{"compound": "non-crystalline InGaZnO4", "system": "Ga atom (neighbours O at 1.87, 1.89, 2.05 and 2.12 Å; H at 1.56 Å; nearest metal Zn at 2.89 Å; 1.56 Å from the defect) at an O vacancy holding one H (charge -1; as H on metal; the missing O was bonded to 1 In and 3 Ga; nearest metals Ga at 2.0 Å, Ga at 2.2 Å, Ga at 2.5 Å, In at 2.5 Å and In at 2.9 Å)", "method": "DFT (r2SCAN)", "remark": "not checked against measurements; a learned potential made the glass; metals trap two of the electrons, and in HSE06 such forms are almost never as stable as charge +1; without the cell's charged background, about 0.2 eV higher per unit of positive charge; with the core hole its sign may differ", "ΔE_B(Ga 1s, initial state) with respect to the pristine-film Ga average [eV]": -0.15, "initial-state Ga 1s core-level binding energy shift relative to the same atom in the defect-free structure [eV]": -0.23}